Simulation summary

CuGaGe in F-43m by HSE (remark: without LO-TO splitting) -> top zone-centre optical mode 186 1/cm
LiCd2AlSe4 in I-4 by DD-r2SCANH -> calculated E$_{gap}$ 3.2 eV
Cu3GeS4 in I-42m by r²SCAN -> electronic DOS in a window of about ±0.2 eV centered on the Fermi energy 0.574 states/eV per atom
Sb$_2$YZr in R-3m by TM -> V/N 26 A^3/atom
Mg2Sc6C in Fm-3m by HSE -> bulk modulus 63 GPa
BaSn2O3 in Imma by r²SCAN -> enthalpy of formation -2.0 eV/atom
CaO$_5$Sn$_2$ in Cmcm by r²SCAN -> V/N 14 A^3/atom
Rb$_2$Se$_4$TaTl in I-42m by MACE-MPA-0 (machine-learned potential) -> min. optical phonon freq. at Γ (imag. as negative) 17.45 1/cm